Task: estimate the r²SCAN result for HfTaW4 [Cmmm].
Answer: formation energy 0.0 eV per atom

Q: What does PET-OMAD-S+D3(BJ) (machine-learned potential) give for AuPS₂ [Cm]?
A: The formation energy is -0.2 eV per atom.

Task: estimate the PET-OMat-S (machine-learned potential) result for ordered SnS₀.₅Se₁.₅ [C2].
Answer: formation energy -0.3 eV per atom

Task: estimate the LAK result for Ba₄SbBiO [I4mm] (remark: doubtful: it includes the strain energy of another functional's geometry).
Answer: formation energy -1.6 eV per atom

Q: What does r²SCAN give for HgSc₄As₄S [R3m]?
A: The formation energy is -1.0 eV per atom.

Task: estimate the HSE result for ZrRu2N3 [P4/mmm] (remark: doubtful: it includes the strain energy of another functional's geometry).
Answer: formation energy -0.2 eV per atom

Q: What does r²SCAN give for HfNb₃C₄ [Cmmm]?
A: The formation energy is -0.8 eV per atom.

Task: estimate the rVV10 result for AgGeSeS2 [C2/m].
Answer: formation energy -0.2 eV per atom

Task: estimate the HSE result for MgTiZnGa [Pmmm].
Answer: formation energy -0.3 eV per atom

Q: What does LDA give for Ca6Se3Te2S [C2/m] (remark: doubtful: it includes the strain energy of another functional's geometry)?
A: The formation energy is -2.0 eV per atom.

Task: estimate the GGA-PBEsol result for Al5N2Sb3 [Imm2].
Answer: formation energy -0.3 eV per atom

Q: What does TM give for Ag₂B₂SSe₃ [C2]?
A: The formation energy is -0.1 eV per atom.